First-principles data

1. conversion of surface-bound H$_2$ to 2 H adatoms on the Ru(0001) facet with an EtCp surface density of 1.3 per nm², supercell area of 1.59 nm²: harmonic transition-state theory on optB88-vdW//rev-vdW-DF2 (remark: the same calculation in rev-vdW-DF2 missed its lab check on clean surfaces' barriers) log10 k$_b$ (s⁻¹ per site, unit coverages) at 300 °C 8.6, log10 of the reactive sticking probability at 300 °C, assuming no blocking by the layer 0.0
2. H atom elimination from SiH(CF$_3$) upon gas-phase electron capture to leave the Si(CF$_3$)⁻ anion: CCSD(T)//ωB97X-D3(BJ) (remark: not checked against measurements) thermochemical threshold at 0 K 1.38 eV